Simulation summary

r²SCAN run on Mn3Pt (#115), +1.5% (100) biaxial strain finished: magnetic moment = 0.00 μB per atom
sX-LDA run on TlCdCrBr6 (P312) finished: magnetic moment = 0.33 μB per atom
GGA-PBEsol run on CaFeIrGe2 (#119), -0.75% (100) biaxial strain finished: magnetic moment = 0.16 μB per atom
HSE run on Sr2Cr3As2O2 (#139), spins antiparallel between neighbouring (100) planes finished: magnetic moment = 0.00 μB per atom
GGA-PBEsol run on Ba2SrRhSe6 (#225) finished: magnetic moment = 0.11 μB per atom
BEEF-vdW run on MnCu4S5 (#82), +2% (001) biaxial strain (remark: doubtful: the smearing may have much effect on the result) finished: magnetic moment = 0.11 μB per atom
N12 run on Y2FeCo3 (R-3m) finished: magnetic moment = 0.64 μB per atom
HSE run on FeNiCo16 (C2/m) finished: magnetic moment = 1.89 μB per atom
HSE run on Al3NiS6 (#148), same cell size and shape as V3NiS6 finished: magnetic moment = 0.10 μB per atom
EV93 run on YTi2Co3 (#123), same cell size and shape as YHf2Co3 (remark: doubtful) finished: magnetic moment = 0.33 μB per atom
MGGAC run on MnNiZn6 (#139), 3 GPa finished: magnetic moment = 0.00 μB per atom
HSE run on KU2S6 (#71) (remark: doubtful: the k-mesh, or the interpolation on it, may be too coarse) finished: magnetic moment = 0.38 μB per atom
PBEsol+SOC run on Co3Ni2 (#123), +1.5% (110) biaxial strain finished: magnetic moment = 1.25 μB per atom; vs lab value: unstrained Co0.6Ni0.4 (alloy, Fm-3m): saturation moment per atom = 1.33 μB
r²SCAN run on TaWCo6 (#25), +1% (001) biaxial strain finished: magnetic moment = 0.46 μB per atom
r²SCAN run on plutonium monosulphide (PuS) (#194), initialized in the wurtzite phase finished: magnetic moment = 2.99 μB per atom
PBEsol+SOC run on KCdCrBr6 (#149) finished: magnetic moment = 0.33 μB per atom
WC run on Y2CoMoO6 (#148) (remark: not the ground state) finished: magnetic moment = 0.30 μB per atom
GGA-PBEsol run on CaRhCoP2 (I-4m2), at 12 GPa finished: magnetic moment = 0.00 μB per atom
LAK run on Ca3NiMnO6 (R-3c), -3.6% biaxial strain in the (11-20) plane, other dimensions held (remark: not the ground state) finished: magnetic moment = 0.45 μB per atom
rMS-RPBEl run on IrNi5 (#189), -1.5% (0001) biaxial strain finished: magnetic moment = 0.64 μB per atom
GGA-PBEsol run on MgCdCoAs2O8 (#1), -0.8% (001) biaxial strain finished: magnetic moment = 0.23 μB per atom
PBE0-1/3 run on C12H10CuN12 (#2), +1.5% (001) biaxial strain finished: magnetic moment = 0.03 μB per atom
rev-vdW-DF2 run on NiCl3 (R-3) finished: magnetic moment = 0.25 μB per atom
HISS run on MnPd3Ni4 (#139) finished: magnetic moment = 1.08 μB per atom